First-principles data

Formula, Symmetry, System, Method, Remark, Mean density of states in a window of roughly ±0.4 eV centred on E_F [states/eV per atom]
Ba2Ti6O13, C2/m, -, HSE12, -, 0.063
Y8Sb3Te4, C2/m, "point defect Nb(Sb) (site 1 of 2), substituted fraction x = 1/6", r2SCAN meta-GGA, "doubtful: the average over energy may be far from the value at the Fermi level itself, and can even change the other way", 0.501
HfZrC, P3m1, -, vdW-DF2, -, 0.802
ZrNi5Zn7, C2, -, HSE06 hybrid DFT, -, 0.394
Hf2MnIr, P4/mmm, "point defect Ni(Ir), substituted fraction x = 1/8", N12, -, 0.498
Ca2Ir2InSn3, Cm, "neutral point defect Sn(Ca) (next to 2 In, 3 Ir and 8 Sn), cell size N_atoms = 32", GGA-PBEsol, -, 0.382
Ni5Sb2, P-1, "Sn substituting for Sb (10-fold site), 1 in 8", r2SCAN meta-GGA, -, 0.718
Pt2NiAl3, P-4m2, -, HSE03, -, 0.389